We ran DFT-r2SCAN on Mo10Ti3KS26 (#176) and found that its rigidity modulus is 16 GPa and its Young's modulus E is 40 GPa. We ran DFT-r2SCAN on hexagonal ErMgAg (P-62m) (remark: 4f moments left out) and found that its net spin moment is 0.00 μB per atom. When a (110)-oriented surface of cubic NaCu$_3$Ti$_4$O$_{12}$ (Im-3) (slab: large) is calculated with DFT-r2SCAN, the O adsorption energy (r2SCAN) is 2.52 eV, the energy of adsorption of OOH (r²SCAN meta-GGA) is 3.88 eV and the E$_{ads}$(O) − E$_{ads}$(OOH) (r²SCAN) is -1.35 eV. When trigonal NiTeSe (P3m1) is calculated with r2SCAN+rVV10, the rigidity modulus is 28 GPa and the Young's modulus E is 72 GPa. When cubic Sr$_2$Pt (Fm-3m) is calculated with r2SCAN+rVV10, the volume is 32.5 A^3/atom. We ran HSE06 (on a learned potential's structures, which DFT didn't relax again where its forces were small, with any size correction from that potential's own relaxations, and in HSE06's lattice) on orthorhombic CaLuTiO$_4$F (Pnma) (ion: O, by: vacancy, directions: 1) (remark: here with no correction for the supercell's size) and found that its E$_m$(V_O) along the lowest-barrier path (HSE06) is 0.36 eV. We ran HSE06 with spin-orbit coupling on Sr4Bi2O (P21/c) and found that its calculated VBM–CBM gap is 0.58 eV. When the (0001) surface of BaAlGe (P-6m2) is calculated with DFT-r2SCAN, the E$_{surf}$ is 0.81 J/m². We ran DFT-r2SCAN on orthorhombic CoCu$_2$In$_3$ (Cmmm) and found that its rigidity modulus is 47 GPa and its Young's modulus E is 121 GPa. We ran DFT-r2SCAN on a (10-1)-oriented surface of monoclinic Ni$_{12}$Sb$_3$As$_2$ (P2/m) (remark: on (10−1), with the saddle 0.15 eV below the gas) and found that its E$_a$(H$_2$(g) dissociative adsorption, r2SCAN) is 0 eV. When tetragonal KBaScMoO$_6$ (P4/nmm) is calculated with DFT-r2SCAN, the volumetric mass density is 5.16 g cm⁻³, the decomposition energy (negative if stable) is 32 meV per atom and the cohesion energy is 5.84 eV atom⁻¹. When triclinic HgSn$_{13}$Se$_{26}$ (P-1) is calculated with r2SCAN+rVV10, the rigidity modulus is 14 GPa and the Young's modulus E is 37 GPa.